Simulation summary

amorphous Hf63Si31Al6 oxide by r2SCAN with HSE06's shift (remark: a learned potential made the glass) -> theoretical Tauc gap 5.908 eV, refractive index at 633 nm 1.864
amorphous Ta65Zn35 oxide by r2SCAN with HSE06's shift (remark: a learned potential made the glass) -> theoretical Tauc gap 4.724 eV, refractive index at 633 nm 2.059
amorphous Ge24Te76 by r2SCAN with HSE06's shift (remark: a learned potential made the glass; this method failed a lab check: Tauc gap, between like materials) -> theoretical Tauc gap 0.671 eV
amorphous Al0.59Hf0.41O1.283N0.282 by r2SCAN with HSE06's shift (remark: a learned potential made the glass) -> theoretical Tauc gap 4.366 eV, refractive index at 633 nm 1.985